First-principles data

With r2SCAN+D3(BJ), we obtain for Hf2Pt2Se7Te [Pm] a mean Pt–neighbor distance (6 nearest neighbors) of 2.570 angstrom.

Calculations on Li$_{4}$HfPtO$_{6}$ [C2, #5] with r2SCAN yield a mean Pt–neighbor distance (6 nearest neighbors) of 2.044 angstrom and a mean Hf–neighbor distance (6 nearest neighbors) of 2.089 angstrom.